Relaxed structures from a DFT study of Bi on Se's site in MgZn7Se8 (F-43m)

They can include metastable forms and reference structures, such as a clean host or a free molecule. Learned potentials proposed many of the starting structures, and made any amorphous part.

A periodic cell (BiMg4Se31Zn28, charge -1), relaxed in DD-RSH-CAM:
64
Lattice="0 11.4043 0 -11.4043 0 0 0 0 11.4043" pbc="T T T"
Mg -11.397 0.007 0.002
Zn -5.713 0.017 0.02
Zn -2.847 2.823 0.022
Zn -8.547 2.857 0
Zn -11.387 5.69 0.02
Zn -8.581 8.556 0.021
Se -4.278 1.422 1.427
Se -7.142 4.261 1.433
Se -1.422 4.267 1.428
Se -9.981 7.125 1.427
Se -4.255 7.149 1.446
Se -7.137 9.982 1.427
Se -1.443 9.96 1.438
Se -9.948 1.456 1.454
Zn -2.847 0.01 2.828
Zn -5.714 2.833 2.829
Zn -8.571 5.69 2.829
Zn -11.392 8.556 2.828
Zn -0.004 2.85 2.858
Zn -2.858 5.696 2.858
Zn -5.708 8.545 2.857
Zn -8.554 11.399 2.858
Se -4.279 4.224 4.229
Se -7.179 7.125 4.229
Se -1.412 7.155 4.198
Se -4.25 9.992 4.198
Se -7.153 1.445 4.251
Se -1.423 1.421 4.27
Se -9.959 4.25 4.251
Se -9.982 9.98 4.27
Zn -5.76 5.644 5.64
Zn -2.798 8.607 5.641
Zn -11.392 0.011 5.703
Zn -8.573 2.831 5.7
Zn -2.855 2.849 5.703
Mg -0.019 5.708 5.7
Zn -8.554 8.549 5.704
Mg -5.696 11.384 5.701
Se -9.979 1.423 7.125
Se -7.172 4.232 7.122
Se -1.398 4.193 7.149
Bi -4.278 7.123 7.139
Se -1.385 10.018 7.126
Se -4.253 1.441 7.151
Se -9.962 7.15 7.151
Se -7.208 10.003 7.15
Zn -5.702 2.856 8.547
Zn -8.548 5.701 8.547
Zn -8.577 0.017 8.564
Zn -11.384 2.824 8.564
Zn -2.782 5.627 8.608
Zn -0.017 8.549 8.558
Zn -5.773 8.618 8.61
Zn -2.855 11.387 8.557
Se -7.132 1.429 9.98
Se -1.446 1.442 9.959
Se -4.242 4.195 9.993
Se -9.974 4.271 9.98
Se -1.38 7.12 10.027
Se -7.209 7.161 9.994
Se -9.962 9.958 9.959
Se -4.283 10.023 10.027
Mg -5.689 5.714 11.367
Zn -2.854 8.549 11.396

A periodic cell (BiMg4Se31Zn28, net moment 1 μB), relaxed in DD-RSH-CAM with forces of up to 0.10 eV/Å left:
64
Lattice="0 11.4043 0 -11.4043 0 0 0 0 11.4043" pbc="T T T"
Mg -11.389 0.014 0.005
Zn -2.836 2.815 0.03
Zn -8.543 2.863 0.019
Zn -0.005 5.696 0.005
Zn -8.589 8.567 0.032
Zn -5.71 11.4 0.01
Se -4.284 1.424 1.426
Se -7.131 4.272 1.448
Se -1.42 4.269 1.431
Se -9.978 7.116 1.426
Se -4.254 7.151 1.441
Se -7.135 9.982 1.433
Se -1.444 9.956 1.412
Se -9.944 1.459 1.458
Zn -2.828 0.016 2.808
Zn -5.701 2.848 2.841
Zn -8.55 5.703 2.845
Zn -2.837 5.721 2.836
Zn -11.385 8.572 2.809
Zn -5.683 8.565 2.84
Zn -8.544 0.011 2.862
Zn -11.39 2.86 2.861
Se -1.392 7.157 4.188
Se -4.248 10.014 4.187
Se -1.413 1.422 4.256
Se -7.142 1.462 4.256
Se -9.94 4.262 4.256
Se -4.241 4.263 4.265
Se -7.131 7.155 4.275
Se -9.979 9.987 4.258
Zn -5.877 5.51 5.582
Zn -2.746 8.66 5.569
Zn -11.387 0.014 5.695
Zn -8.568 2.835 5.704
Zn -2.835 2.816 5.708
Mg -0.003 5.714 5.691
Zn -8.582 8.566 5.711
Mg -5.689 11.401 5.694
Se -9.975 1.428 7.123
Se -1.364 4.168 7.119
Se -7.235 10.04 7.122
Se -1.389 10.015 7.129
Se -4.252 1.439 7.151
Se -7.17 4.233 7.182
Se -9.965 7.152 7.151
Bi -4.216 7.191 7.171
Zn -8.595 0.025 8.58
Zn -11.377 2.809 8.578
Zn -5.692 2.814 8.574
Zn -2.768 5.49 8.596
Zn -8.586 5.714 8.574
Zn -0.015 8.547 8.556
Zn -5.904 8.641 8.6
Zn -2.856 11.391 8.557
Se -7.14 1.421 9.996
Se -1.448 1.433 9.962
Se -4.259 4.18 10.011
Se -9.981 4.266 9.994
Se -7.222 7.149 10.01
Se -1.435 7.105 9.967
Se -9.972 9.953 9.963
Se -4.296 9.977 9.974
Mg -5.69 5.715 11.378
Zn -2.86 8.545 11.384

A periodic cell (BiMg4Se31Zn28, charge +3, net moment 2 μB), relaxed in DD-RSH-CAM with forces of up to 0.17 eV/Å left:
64
Lattice="0 11.4043 0 -11.4043 0 0 0 0 11.4043" pbc="T T T"
Mg -11.38 0.008 0.002
Zn -5.704 0.022 0.027
Zn -8.559 2.855 0.016
Zn -2.85 2.851 0.019
Mg -5.655 5.72 0.011
Zn -0.03 5.706 0.031
Zn -8.561 8.561 0.013
Zn -2.857 8.56 0.046
Se -4.27 1.455 1.447
Se -7.158 4.317 1.44
Se -1.453 4.275 1.45
Se -10.008 7.154 1.383
Se -7.138 9.998 1.423
Se -1.459 9.988 1.443
Se -9.946 1.459 1.46
Se -4.25 7.162 1.464
Zn -5.97 2.645 2.649
Zn -2.852 0.021 2.84
Zn -0.004 2.838 2.843
Zn -8.662 5.71 2.789
Zn -2.788 5.79 2.802
Zn -11.331 8.647 2.781
Zn -5.714 8.564 2.792
Zn -8.563 0.01 2.859
Se -9.952 4.235 4.237
Se -7.259 7.217 4.181
Se -1.325 7.165 4.205
Se -4.293 9.971 4.21
Se -7.167 1.444 4.319
Se -1.453 1.446 4.271
Se -9.996 10.032 4.289
Se -4.159 4.596 4.592
Zn -2.493 8.921 5.344
Zn -6.411 5.378 5.386
Mg -5.654 0.023 5.717
Zn -0.026 0.033 5.708
Zn -8.662 2.794 5.72
Mg -11.315 5.716 5.701
Zn -8.63 8.591 5.718
Zn -2.782 2.801 5.79
Bi -3.923 6.547 6.534
Se -7.145 9.971 7.1
Se -9.999 1.377 7.156
Se -4.247 1.468 7.163
Se -7.26 4.182 7.227
Se -1.3 4.196 7.152
Se -9.948 7.171 7.171
Se -1.422 10 7.176
Zn -2.861 0.043 8.562
Zn -11.324 2.771 8.649
Zn -5.712 2.787 8.572
Zn -8.637 5.712 8.594
Zn -11.369 8.562 8.563
Zn -8.55 11.403 8.561
Zn -2.485 5.342 8.893
Zn -6.044 8.882 8.894
Se -7.138 1.419 9.999
Se -1.465 1.447 9.986
Se -4.287 4.218 9.96
Se -9.998 4.284 10.036
Se -7.165 7.101 9.98
Se -1.425 7.175 9.991
Se -9.939 9.955 9.955
Se -4.246 10 10.001

A periodic cell (BiMg4Se31Zn28, charge +2, net moment 1 μB), relaxed in DD-RSH-CAM with forces of up to 0.11 eV/Å left:
64
Lattice="0 11.4043 0 -11.4043 0 0 0 0 11.4043" pbc="T T T"
Zn -5.72 0.001 0.005
Zn -2.833 2.804 0.041
Zn -8.551 2.863 0.017
Mg -5.697 5.71 0.029
Zn -8.601 8.572 0.042
Zn -2.854 8.558 0.015
Se -4.28 1.41 1.417
Se -9.944 1.461 1.449
Se -1.43 4.284 1.413
Se -9.992 7.12 1.415
Se -4.242 7.163 1.438
Se -7.125 9.972 1.421
Se -1.435 9.963 1.408
Se -7.141 4.264 1.468
Zn -8.536 0.022 2.84
Zn -2.81 0.028 2.8
Zn -5.701 2.832 2.828
Zn -11.381 2.873 2.837
Zn -8.566 5.704 2.834
Zn -2.829 5.736 2.809
Zn -11.37 8.59 2.801
Zn -5.667 8.574 2.814
Se -1.406 1.439 4.242
Se -1.388 7.157 4.179
Se -9.958 9.989 4.247
Se -4.243 10.014 4.183
Se -7.14 1.468 4.253
Se -9.934 4.265 4.254
Se -4.226 4.292 4.277
Se -7.091 7.171 4.295
Zn -6.048 5.332 5.427
Zn -2.635 8.763 5.458
Zn -11.368 0.03 5.652
Mg -5.677 0.02 5.682
Zn -8.588 2.814 5.691
Zn -2.835 2.799 5.693
Mg -11.381 5.729 5.679
Zn -8.594 8.567 5.702
Se -9.981 1.418 7.12
Se -4.245 1.453 7.143
Se -1.411 4.219 7.103
Se -9.953 7.161 7.143
Se -7.177 9.99 7.115
Se -1.377 10.03 7.11
Se -7.177 4.226 7.191
Bi -4.132 7.282 7.206
Zn -2.834 0.025 8.521
Zn -11.384 8.571 8.518
Zn -8.585 0.02 8.566
Zn -11.377 2.819 8.559
Zn -5.707 2.779 8.559
Zn -8.617 5.706 8.558
Zn -2.652 5.329 8.81
Zn -6.043 8.75 8.816
Se -1.456 1.454 9.941
Se -1.471 7.148 9.912
Se -9.958 9.944 9.944
Se -4.259 9.963 9.936
Se -7.145 1.411 9.989
Se -4.311 4.162 10.024
Se -9.995 4.269 9.981
Se -7.238 7.101 10.025
Mg -11.383 0.024 11.385
Zn -0.006 5.693 11.398
